Within DFT (r2SCAN), a Ga atom (bonded to 4 O; 3.77 Å from the defect) at an O vacancy holding two H (charge 0; as two H on metals; the missing O was bonded to 1 In and 2 Ga; nearest metals Ga at 1.9 Å, Ga at 2.0 Å, In at 2.2 Å, In at 3.5 Å and Ga at 3.7 Å) in amorphous InGaO_x (In/Ga = 1/1) (remark: not checked against measurements; a learned potential made the glass; with the core hole its sign may differ) is found to have a Ga 1s binding energy shift in the initial-state approximation, relative to the Ga mean in the pristine film of -0.08 eV and a Ga 1s binding energy shift without final-state effects, relative to the same atom in the absence of the defect of -0.06 eV.
A Ga atom (bonded to 4 O; 3.94 Å from the defect) at interstitial H (charge +1; as a hydroxyl; nearest metals Ga at 2.5 Å, In at 2.5 Å, In at 2.6 Å, Ga at 2.7 Å and In at 2.8 Å) in amorphous 4:2:3 indium-gallium-zinc oxide was studied in DFT (r2SCAN) (remark: not checked against measurements; a learned potential made the glass; without the cell's charged background, about 0.2 eV higher per unit of positive charge; with the core hole its sign may differ), where its Ga 1s binding energy shift in the initial-state approximation, relative to the Ga mean in the pristine film equals -0.07 eV and its Ga 1s binding energy shift without final-state effects, relative to the same atom in the absence of the defect equals -0.06 eV.
A Ga atom (bonded to 5 O; 2.57 Å from the defect) at interstitial H (charge +1; as a hydroxyl; nearest metals In at 2.4 Å, Ga at 2.6 Å, In at 2.7 Å, In at 2.9 Å and Ga at 3.2 Å) in amorphous InGaO_x (In/Ga = 3/1) was studied in DFT (r2SCAN) (remark: not checked against measurements; a learned potential made the glass; without the cell's charged background, about 0.2 eV higher per unit of positive charge; with the core hole its sign may differ), where its Ga 1s binding energy shift in the initial-state approximation, relative to the Ga mean in the pristine film equals 0.54 eV and its Ga 1s binding energy shift without final-state effects, relative to the same atom in the absence of the defect equals 0.29 eV.
A Ga atom (bonded to 5 O; 3.75 Å from the defect) at an O vacancy (charge 0; the missing O was bonded to 2 Ga and 2 Zn; nearest metals Ga at 1.5 Å, Zn at 1.8 Å, Zn at 1.9 Å, Ga at 2.4 Å and Zn at 3.5 Å) in amorphous InGaZnO4 (cooled at 3 K/ps) was studied in DFT (r2SCAN) (remark: not checked against measurements; a learned potential made the glass; with the core hole its sign may differ), where its Ga 1s binding energy shift in the initial-state approximation, relative to the Ga mean in the pristine film equals 0.06 eV and its Ga 1s binding energy shift without final-state effects, relative to the same atom in the absence of the defect equals 0.09 eV.
A Ga atom (bonded to 5 O; 3.63 Å from the defect) at an O vacancy (charge +2; the missing O was bonded to 2 Ga; nearest metals Ga at 2.4 Å, Ga at 2.7 Å, Ga at 3.0 Å, Ga at 3.3 Å and Ga at 3.5 Å) in Ga2O3 in the amorphous state was studied in DFT (r2SCAN) (remark: not checked against measurements; a learned potential made the glass; without the cell's charged background, about 0.2 eV higher per unit of positive charge; with the core hole its sign may differ), where its Ga 1s binding energy shift in the initial-state approximation, relative to the Ga mean in the pristine film equals 0.46 eV and its Ga 1s binding energy shift without final-state effects, relative to the same atom in the absence of the defect equals 0.70 eV.
A Ga atom (bonded to 4 O; 2.54 Å from the defect) at interstitial H (charge +1; as a hydroxyl; nearest metals Zn at 2.2 Å, Ga at 2.5 Å, In at 2.7 Å, In at 2.7 Å and In at 2.7 Å) in amorphous 5:1:3 indium-gallium-zinc oxide was studied in DFT (r2SCAN) (remark: not checked against measurements; a learned potential made the glass; the structure isn't a minimum in HSE06; without the cell's charged background, about 0.2 eV higher per unit of positive charge; with the core hole its sign may differ), where its Ga 1s binding energy shift in the initial-state approximation, relative to the Ga mean in the pristine film equals 0.17 eV and its Ga 1s binding energy shift without final-state effects, relative to the same atom in the absence of the defect equals 0.08 eV.
Within DFT (r2SCAN), a Ga atom (bonded to 5 O; 3.29 Å from the defect) at interstitial H (charge -1; as a hydroxyl; nearest metals Ga at 2.4 Å, In at 2.4 Å, Ga at 2.6 Å, Ga at 2.7 Å and Ga at 3.3 Å) in amorphous 1:4:1 indium-gallium-zinc oxide (remark: not checked against measurements; a learned potential made the glass; metals trap two of the electrons, and in HSE06 such forms are almost never as stable as charge +1; includes a lasting rearrangement of the glass; without the cell's charged background, about 0.2 eV higher per unit of positive charge; with the core hole its sign may differ) is found to have a Ga 1s binding energy shift in the initial-state approximation, relative to the Ga mean in the pristine film of -0.28 eV and a Ga 1s binding energy shift without final-state effects, relative to the same atom in the absence of the defect of 0.06 eV.
A Ga atom (with a share of the trapped electrons; neighbours O at 1.88, 1.89 and 1.96 Å; nearest metal Zn at 2.46 Å; 2.29 Å from the defect) at interstitial H (charge -1; as a hydroxyl; nearest metals Ga at 2.3 Å, Zn at 2.3 Å, Zn at 2.4 Å, Zn at 2.6 Å and Zn at 2.7 Å) in amorphous GaZnO_x (Ga/Zn = 1/2) was studied in DFT (r2SCAN) (remark: not checked against measurements; a learned potential made the glass; metals trap two of the electrons, and in HSE06 such forms are almost never as stable as charge +1; includes a lasting rearrangement of the glass; without the cell's charged background, about 0.2 eV higher per unit of positive charge; with the core hole its sign may differ), where its Ga 1s binding energy shift in the initial-state approximation, relative to the Ga mean in the pristine film equals -0.19 eV and its Ga 1s binding energy shift without final-state effects, relative to the same atom in the absence of the defect equals -0.28 eV.
A Ga atom (bonded to 4 O; 3.57 Å from the defect) at interstitial H (charge -1; as a hydroxyl; nearest metals Zn at 2.5 Å, Zn at 2.6 Å, Zn at 2.7 Å, Zn at 3.0 Å and Zn at 3.0 Å) in amorphous GaZnO_x (Ga/Zn = 1/5) was studied in DFT (r2SCAN) (remark: not checked against measurements; a learned potential made the glass; it may ionize in a larger cell; metals trap two of the electrons, and in HSE06 such forms are almost never as stable as charge +1; without the cell's charged background, about 0.2 eV higher per unit of positive charge; with the core hole its sign may differ), where its Ga 1s binding energy shift in the initial-state approximation, relative to the Ga mean in the pristine film equals -0.17 eV and its Ga 1s binding energy shift without final-state effects, relative to the same atom in the absence of the defect equals 0.07 eV.
A Ga atom (neighbours O at 1.85, 1.91 and 1.91 Å; H at 1.60 Å; nearest metal Zn at 2.84 Å; 1.6 Å from the defect) at an O vacancy holding one H (charge +1; as H on metal; the missing O was bonded to 1 Ga and 3 Zn; nearest metals Ga at 1.7 Å, Zn at 2.1 Å, Zn at 2.4 Å, Zn at 2.8 Å and Zn at 3.3 Å) in amorphous 1:3:6 indium-gallium-zinc oxide was studied in DFT (r2SCAN) (remark: not checked against measurements; a learned potential made the glass; without the cell's charged background, about 0.2 eV higher per unit of positive charge; with the core hole its sign may differ), where its Ga 1s binding energy shift in the initial-state approximation, relative to the Ga mean in the pristine film equals 0.61 eV and its Ga 1s binding energy shift without final-state effects, relative to the same atom in the absence of the defect equals 0.30 eV.
Within DFT (r2SCAN), a Ga atom (bonded to 4 O; 3.80 Å from the defect) at an O vacancy (charge +2; the missing O was bonded to 1 In and 2 Ga; nearest metals Ga at 1.8 Å, Ga at 2.2 Å, In at 2.7 Å, Ga at 3.5 Å and Ga at 3.5 Å) in amorphous InGaO_x (In/Ga = 1/2) (remark: not checked against measurements; a learned potential made the glass; includes a lasting rearrangement of the glass; without the cell's charged background, about 0.2 eV higher per unit of positive charge; with the core hole its sign may differ) is found to have a Ga 1s binding energy shift in the initial-state approximation, relative to the Ga mean in the pristine film of 0.01 eV and a Ga 1s binding energy shift without final-state effects, relative to the same atom in the absence of the defect of -0.14 eV.
A Ga atom (bonded to 4 O; 2.91 Å from the defect) at an O vacancy holding two H (charge 0; as two H on metals; the missing O was bonded to 2 In and 2 Zn; nearest metals Zn at 1.9 Å, In at 2.2 Å, Zn at 2.5 Å, In at 2.5 Å and Zn at 3.0 Å) in amorphous In-Ga-Zn oxide (In:Ga:Zn = 3:1:1) was studied in DFT (r2SCAN) (remark: not checked against measurements; a learned potential made the glass; with the core hole its sign may differ), where its Ga 1s binding energy shift in the initial-state approximation, relative to the Ga mean in the pristine film equals 0.24 eV and its Ga 1s binding energy shift without final-state effects, relative to the same atom in the absence of the defect equals 0.12 eV.